Simulation summary

OFR2 gives CoNi5 [P2/m] a DOS within ~0.2 eV of E_F of 1.239 states/eV per atom, a spin polarisation in the vicinity of the Fermi level of -75.07 % and a maximum local spin moment of 1.743 μB. r2SCAN gives K substituting for Sr in SrCa7 [Fm-3m] (1 in 4) a DOS within ~0.4 eV of E_F of 1.098 states/eV per atom. PBEsol predicts that the Bi2Ge2O7(110) surface [C2/m] (11.3 Å slab) has an IP of 6.2 eV. PET-OMAD-S (machine-learned potential) predicts that ordered Sn0.6Si0.1Ge0.3 [Imm2] has a VRH shear modulus G of 22.04 GPa, a Hill Young's modulus E_H of 57.38 GPa, a maximum phonon frequency at Γ (simulation cell) of 343.6 1/cm, a formation energy referenced to the Imm2 phases of Sn3Si2 and Sn3Ge2 of -3.655 meV atom⁻¹, an isotropic Poisson ratio (VRH) of 0.302 and a theoretical Vickers hardness (H_v, empirical model) of 3.328 GPa. BLYP predicts that a thin (110)-oriented layer of NbRhAl2 (about 8 Å thick, orientation given in the ordered crystal's axes, with cobalt in place of the outermost aluminum) has a WF of 3.8 eV. r2SCAN predicts that the YInSe3(010) surface [P21/m] (8.3 Å slab) has an IP of 6.0 eV. HSE06 predicts that the Na_{Ba} defect (12-fold site) in Ba3SrNb2O9 [P-3m1] (1 of 9 replaced) has a calculated largest E_g near the Fermi energy of 3.971 eV, a calculated E_gap (HOMO-LUMO) of 0.047 eV, a net μ_spin per cell of 1 μB and a maximum local spin moment of 0.174 μB. LDA predicts that the CuHgSI(100) surface [Pna21] (10.6 Å slab) (remark: doubtful: it includes the strain energy of another functional's geometry) has a γ_surf of 0.3 J/m^2.